First-principles data

Calculations on ScMg2Pd9 [P4/mmm] with DFT (r2SCAN) yield a colour CIELAB (L*) of 81, a colour CIELAB (a*) of -4, a colour CIELAB (b*) of -4 and a colour CIELAB (C*) of 6.
Calculations on Ti2Ru3Ga [P-3m1] with DFT (r2SCAN) yield a colour CIELAB (L*) of 80, a colour CIELAB (a*) of -1, a colour CIELAB (b*) of -1 and a colour CIELAB (C*) of 1.
Calculations on NiSiZr4 [I422, tetragonal] with DFT (r2SCAN) yield a colour CIELAB (L*) of 77, a colour CIELAB (a*) of 3, a colour CIELAB (b*) of -1 and a colour CIELAB (C*) of 3.
Calculations on AlCo2Fe2GaNi2 [P-4m2, tetragonal] with DFT (r2SCAN) yield a colour CIELAB (L*) of 77, a colour CIELAB (a*) of 6, a colour CIELAB (b*) of -10 and a colour CIELAB (C*) of 11.
Calculations on Au3GaSn [P21/m, monoclinic] with DFT (r2SCAN) yield a colour CIELAB (L*) of 87, a colour CIELAB (a*) of 1, a colour CIELAB (b*) of 3 and a colour CIELAB (C*) of 3.
Calculations on Al3Hf2Ir2NiTi [Amm2, orthorhombic] with DFT (r2SCAN) yield a colour CIELAB (L*) of 78, a colour CIELAB (a*) of 2, a colour CIELAB (b*) of 2 and a colour CIELAB (C*) of 3.
With r²SCAN+rVV10, we obtain for BaBi2Cu2 [P4/nmm, tetragonal] a colour CIELAB (L*) of 74, a colour CIELAB (a*) of 0.00, a colour CIELAB (b*) of -3 and a colour CIELAB (C*) of 3.
With DFT (r2SCAN), we obtain for La4PtRh [P21/m, monoclinic] a colour CIELAB (L*) of 79, a colour CIELAB (a*) of 1, a colour CIELAB (b*) of 8 and a colour CIELAB (C*) of 8.